Computed values

With r2SCAN with HSE06 band edges, we obtain for ScNi2Ga on 4H-SiC(000-1) (remark: this method failed its lab check) an electron barrier of 1.13 eV and a hole barrier of 2.01 eV.

Calculations on Bi on amorphous ZrO2 with r²SCAN (remark: a learned potential made the glass; this method failed a lab check: effective work function on HfO₂) yield an effective work function of 4.353 eV.

With r2SCAN+rVV10 with HSE06 band edges, we obtain for tetragonal K2PdCl4 (001) deposited on orthorhombic CaSc2O4 (001) a valence offset (film less substrate) of -0.64 eV and a conduction offset (film less substrate) of -2.79 eV.

Calculations on PtGa2 deposited on H-terminated diamond (111) with r²SCAN yield an interface energy of -0.16 J/m².

Calculations on cubic Y2O3 (110) deposited on cubic BN (110) with r2SCAN+rVV10 with HSE06 band edges yield a valence offset (film less substrate) of -1.24 eV and a conduction offset (film less substrate) of -1.36 eV.

Calculations on a film of cubic CaO (100) on orthorhombic ScAlN2 (010) [wurtzite (10-10)] with r2SCAN+rVV10 yield a work of separation of 1.35 J/m², a shortest distance across of 2.19 Å and an interface dipole of -0.93 eV.

With r2SCAN with HSE06 band edges, we obtain for VSi2 on Si(111), with segregated Ir (remark: this method failed its lab check) an electron barrier of 0.53 eV and a hole barrier of 0.59 eV.

With r2SCAN+rVV10 with HSE06 band edges, we obtain for cubic MgS (100) deposited on rhombohedral KPrTe2 (10-11) (remark: 4f levels left out) a valence offset (film less substrate) of -0.91 eV and a conduction offset (film less substrate) of 1.32 eV.

With r²SCAN, we obtain for YAu deposited on BAs (110) an interface energy of -1.19 J/m².

With r2SCAN with HSE06 band edges, we obtain for Zr2Rh on Si(001) (remark: this method failed its lab check) an electron barrier of 0.33 eV and a hole barrier of 0.79 eV.

Calculations on F-43m InSb(110) on Pnma MoO3(100) with r2SCAN+rVV10 with HSE06 band edges yield a valence offset (film less substrate) of 2.97 eV.

With r2SCAN+rVV10, we obtain for R-3m Ti5Al2C3(0001) on P42/mnm SnO2(110) (remark: this method failed a lab check: work of separation) a work of separation of 4.50 J/m².

Calculations on a crystalline Ta3WN4/a-HfO2 stack, with 2 interfacial O atoms per nm² with r2SCAN with HSE06 band edges (remark: a learned potential made the glass; doubtful) yield a hole barrier of 3.084 eV.

Calculations on tetragonal CdSnP2 (100) deposited on tetragonal InGaP2 (001) [zincblende (100)], lattice match 4 with r2SCAN+rVV10 with HSE06 band edges (remark: not checked against measurements) yield a valence offset (film less substrate) of 0.01 eV and a conduction offset (film less substrate) of -0.57 eV.

With r2SCAN+rVV10 with HSE06 band edges, we obtain for R-3m KBiS2(10-14) on Fd-3m Ge(110) a valence offset (film less substrate) of -1.24 eV.

With r2SCAN+rVV10, we obtain for Cr(110) on SrO-ended SrTiO3(001) (cubic perovskite structure) a spacing of 2.34 Å.

Calculations on an Ir (111)/Nb2O5 (110) stack with r2SCAN+rVV10 yield a spacing of 2.12 Å.

Calculations on HfGa3 deposited on diamond (001) with r2SCAN with HSE06 band edges (remark: this method failed its lab check) yield an electron barrier of 3.61 eV and a hole barrier of 1.69 eV.

With r2SCAN+rVV10 with HSE06 band edges, we obtain for orthorhombic CaSc2O4 (100) deposited on monoclinic AlNbO4 (001) a valence offset (film less substrate) of 1.93 eV and a conduction offset (film less substrate) of 2.01 eV.

With HSE06 + SOC, we obtain for the GaAs0.9375P0.0625/Al0.4375Ga0.5625As heterojunction on a (001) GaAs substrate an electron barrier from the first layer into the second of 0.331 eV, a hole barrier from the first layer into the second of 0.230 eV, a theoretical first layer's gap of 1.354 eV and a theoretical second layer's gap of 1.916 eV.

With r2SCAN+rVV10, we obtain for Sb(0001) on MgWO4(010) (wolframite structure) a spacing of 2.87 Å.

Calculations on the K0.5Ag0.5NbO3/La0.5Y0.5ScO3 heterojunction on a (001) K0.5Ag0.5NbO3 substrate with a dielectric-dependent hybrid + SOC (remark: this method failed a lab check: barrier for electrons) yield an electron barrier from the first layer into the second of 3.135 eV.

With r2SCAN+rVV10 with HSE06 band edges, we obtain for cubic RbMnF3 (100) deposited on cubic CdS (100) a valence offset (film less substrate) of 0.44 eV and a conduction offset (film less substrate) of 3.81 eV.

With dielectric-dependent PBE0, we obtain for the 4H-SiC–a-Al0.9Sc0.1O1.5 interface (remark: a learned potential made the glass) a theoretical insulator gap of 7.000 eV.

With r2SCAN+rVV10, we obtain for a film of tetragonal MgF2 (100) on cubic ZnSe (100) a work of separation of 0.21 J/m², a shortest distance across of 2.35 Å and an interface dipole of -0.07 eV.

With r2SCAN+rVV10, we obtain for Pa-3 MgSe2(100) on R-3m RbNdSe2(10-14) a work of separation of 0.61 J/m², a shortest distance across of 2.80 Å and an interface dipole of 1.23 eV.

Calculations on monoclinic HfZrO4 (10-2) [ferroelectric hafnia (210)] deposited on orthorhombic ZnGeN2 (010) with r2SCAN+rVV10 with HSE06 band edges yield a valence offset (film less substrate) of -1.38 eV and a conduction offset (film less substrate) of 1.07 eV.

Calculations on a film of trigonal Sb2Te (0001) on cubic TiC (100) with r2SCAN+rVV10 yield a work of separation of 0.57 J/m², a shortest distance across of 2.31 Å and a contact potential of -0.40 eV.

Calculations on a film of cubic RhSi (100) on cubic YN (100) with r2SCAN+rVV10 (remark: this method failed a lab check: work of separation) yield a work of separation of 2.24 J/m².

With r2SCAN+rVV10 with HSE06 band edges, we obtain for cubic Cu3VSe4 (110) deposited on tetragonal InGaP2 (112) [zincblende (110)] a valence offset (film less substrate) of 0.25 eV and a conduction offset (film less substrate) of 0.17 eV.

With r2SCAN with HSE06 band edges, we obtain for VB deposited on GaN (0001) (remark: this method failed its lab check) an electron barrier of 0.39 eV and a hole barrier of 2.77 eV.

With r2SCAN+rVV10 with HSE06 band edges, we obtain for monolayer ZrS2/Pt (111) (remark: this method failed a lab check: a barrier's change between two contacts, against spectra) an electron barrier of 0.758 eV and a hole barrier of 1.228 eV.